First-principles data

Calculations on Cr2O8PbSn (space group Immm) with DFT-PBEsol yield a mean Sn–neighbor distance (6 nearest neighbors) of 2.067 angstrom.
Calculations on ordered Sn0.75Ge0.25O2 (space group P2) with DFT-PBEsol yield a mean Sn–neighbor distance (6 nearest neighbors) of 2.071 angstrom and a mean Ge–neighbor distance (6 nearest neighbors) of 1.928 angstrom.